[r2SCAN with the gap of HSE06, with independent particles] Ba3Nb6Si4O26 (P31m): thin-film extinction coefficient (k) at λ = 193 nm = 1.27, film refractive index at 193 nm = 2.14
[r2SCAN, with independent particles] La8Mg2N9 (R-3m): thin-film extinction coefficient (k) at λ = 193 nm = 1.36, film refractive index at 193 nm = 2.28
[r2SCAN with the gap of HSE06, with independent particles] Ba₄CaSnNb₂O₁₂ (R3̄m, rhombohedral): thin-film extinction coefficient (k) at λ = 193 nm = 1.08, film refractive index at 193 nm = 2.48
[r2SCAN, with independent particles] Co₂PtAl₃ (P3̄m1, trigonal): thin-film extinction coefficient (k) at λ = 193 nm = 1.90, film refractive index at 193 nm = 2.16, thickness for OD 3 at 193 nm = 55 nm
[r2SCAN with the gap of HSE06, with independent particles] yttrium dititanate (Y₂Ti₂O₇) (P2₁, monoclinic): thin-film extinction coefficient (k) at λ = 193 nm = 1.24, film refractive index at 193 nm = 2.39
[r2SCAN, with independent particles] Rh₁₃Ag₃In₁₄ (P3̄m1, trigonal): thin-film extinction coefficient (k) at λ = 193 nm = 1.91, film refractive index at 193 nm = 2.29, thickness for OD 3 at 193 nm = 54 nm
[r2SCAN with the gap of HSE06, with independent particles] Ga₂Al₃SI₉ (P1̄, triclinic): thin-film extinction coefficient (k) at λ = 193 nm = 1.19, film refractive index at 193 nm = 2.26
[r2SCAN with the gap of HSE06, with independent particles] cassiterite (stannic oxide): thin-film extinction coefficient (k) at λ = 193 nm = 0.31, film refractive index at 193 nm = 2.15
[r2SCAN with the gap of HSE06, with independent particles] Al₂Ti₂TaNbO₁₂ (Cm, monoclinic): thin-film extinction coefficient (k) at λ = 193 nm = 1.26, film refractive index at 193 nm = 2.24
[r2SCAN, with independent particles] HfTa₃Ir₄Sn₄ (P4̄3m, cubic): thin-film extinction coefficient (k) at λ = 193 nm = 2.88, film refractive index at 193 nm = 1.87, thickness for OD 3 at 193 nm = 36 nm
[r2SCAN+U with the gap of HSE06, with independent particles] TaVO₄ (I4₁md, tetragonal): thin-film extinction coefficient (k) at λ = 193 nm = 0.94, film refractive index at 193 nm = 2.64
[r2SCAN, with independent particles] Ni₂Pd₅ (I4/mmm, tetragonal): thin-film extinction coefficient (k) at λ = 193 nm = 1.65, film refractive index at 193 nm = 0.94
[r2SCAN+rVV10 with the gap of HSE06, with independent particles] SrBi₂O₄ (Pbam, orthorhombic): thin-film extinction coefficient (k) at λ = 193 nm = 1.18, film refractive index at 193 nm = 2.19
[r2SCAN with the gap of HSE06, with independent particles] SrHoNiH₅ (P2₁3, cubic): thin-film extinction coefficient (k) at λ = 193 nm = 1.16, film refractive index at 193 nm = 2.11
[r2SCAN, with independent particles] ReOs₂Al₃Ge₂ (P4/mmm, tetragonal): thin-film extinction coefficient (k) at λ = 193 nm = 2.88, film refractive index at 193 nm = 2.81, thickness for OD 3 at 193 nm = 35 nm
[r2SCAN with the gap of HSE06, with independent particles] Ba₄RuH₁₀ (Cmmm, orthorhombic): thin-film extinction coefficient (k) at λ = 193 nm = 0.88, film refractive index at 193 nm = 2.23
[r2SCAN with the gap of HSE06, with independent particles] LiLuTaN3 (C2): thin-film extinction coefficient (k) at λ = 193 nm = 0.85, film refractive index at 193 nm = 2.35
[r2SCAN with the gap of HSE06, with independent particles] SiTeS (P2₁/c, monoclinic): thin-film extinction coefficient (k) at λ = 193 nm = 1.59, film refractive index at 193 nm = 2.35
[r2SCAN with the gap of HSE06, with independent particles] ZnMnSe₂ (I4̄2d, tetragonal): thin-film extinction coefficient (k) at λ = 193 nm = 1.32, film refractive index at 193 nm = 2.17
[r2SCAN, with independent particles] PrIr₂Si₂ (Pnma, orthorhombic): thin-film extinction coefficient (k) at λ = 193 nm = 1.99, film refractive index at 193 nm = 1.91, thickness for OD 3 at 193 nm = 53 nm
[r2SCAN, with independent particles] Ag5InSn (C2/c): thin-film extinction coefficient (k) at λ = 193 nm = 1.32, film refractive index at 193 nm = 0.97
[r2SCAN with the gap of HSE06, with independent particles] MgGaON (Pca2₁, orthorhombic): thin-film extinction coefficient (k) at λ = 193 nm = 0.33, film refractive index at 193 nm = 2.33
[r2SCAN+rVV10 with the gap of HSE06, with independent particles] SnGe₇Te₈ (R3m, rhombohedral): thin-film extinction coefficient (k) at λ = 193 nm = 2.26, film refractive index at 193 nm = 1.13
[r2SCAN, with independent particles] Mo₃O₄ (P6₃/m, hexagonal): thin-film extinction coefficient (k) at λ = 193 nm = 0.65, film refractive index at 193 nm = 2.31
[r2SCAN with the gap of HSE06, with independent particles] Y₃InRh₄O₁₂ (Pm, monoclinic): thin-film extinction coefficient (k) at λ = 193 nm = 1.12, film refractive index at 193 nm = 2.34
[r2SCAN with the gap of HSE06, with independent particles] Ba₂La₂MgTi₃O₁₂ (R3̄, rhombohedral): thin-film extinction coefficient (k) at λ = 193 nm = 0.96, film refractive index at 193 nm = 2.21
[r2SCAN, with independent particles] TaIrSi (Pnma, orthorhombic): thin-film extinction coefficient (k) at λ = 193 nm = 2.24, film refractive index at 193 nm = 2.38, thickness for OD 3 at 193 nm = 46 nm
[r2SCAN, with independent particles] LiScAu₆ (Fm3̄m, cubic): thin-film extinction coefficient (k) at λ = 193 nm = 1.47, film refractive index at 193 nm = 1.25
[r2SCAN with the gap of HSE06, with independent particles] strontium thiogallate (SrGa₂S₄) (Fddd, orthorhombic): thin-film extinction coefficient (k) at λ = 193 nm = 1.19, film refractive index at 193 nm = 2.89
[r2SCAN, with independent particles] α-dicobalt silicide: thin-film extinction coefficient (k) at λ = 193 nm = 1.84, film refractive index at 193 nm = 2.41, thickness for OD 3 at 193 nm = 56 nm
[r2SCAN with the gap of HSE06, with independent particles] Ba₂GaO₂N (C2/c, monoclinic): thin-film extinction coefficient (k) at λ = 193 nm = 0.89, film refractive index at 193 nm = 2.41
[r2SCAN+rVV10 with the gap of HSE06, with independent particles] As₂O₂Se (P1, triclinic): thin-film extinction coefficient (k) at λ = 193 nm = 1.31, film refractive index at 193 nm = 2.05